First-principles data

According to DFT (PBE), tin nitride (Sn₃N₄) [I-43d] (remark: doubtful: the gap is so narrow that the bands may be inverted) has a hole mass (harmonic mean over directions) of 1.936 m_e.
According to DFT (PBEsol), ordered Ge₀.₂Si₀.₈ [R3m] (-0.75% biaxial strain parallel to (0001)) has a hole mass (harmonic mean over directions) of 0.193 m_e, an energy relative to the unstrained cell of 1.628 meV/atom and a mean in-plane stress, positive in tension of -1.640 GPa.
According to DFT (PBE), ordered In₁.₅Al₀.₅O₃ [R3] (remark: doubtful) has a hole mass (harmonic mean over directions) of 2.325 m_e.
According to DFT-LDA, tin platinum sulfide (Sn₂PtS₆) [P-3m1] has a hole mass (harmonic mean over directions) of 1.802 m_e.
At the DFT (PBE) level, scandium indium aluminum nitride (ScInAl₂N₄) [I-4] (remark: doubtful) shows a hole mass (harmonic mean over directions) of 1.603 m_e.
At the DFT (PBE) level, barium titanium lead oxide (Ba₂TiPbO₆) [Fm-3m] (remark: doubtful) shows a hole mass (harmonic mean over directions) of 1.236 m_e.
At the DFT (PBE) level, YAl5N6 [P3m1] (+3% biaxial strain in the (11-20) plane) shows a hole mass (harmonic mean over directions) of 1.045 m_e, an energy relative to the unstrained cell of 22.30 meV/atom and a mean in-plane stress, positive in tension of 10.00 GPa.
According to DFT (PBE), Gd2S3-type Sc2O3 [Pnma] has a hole mass (harmonic mean over directions) of 1.019 m_e.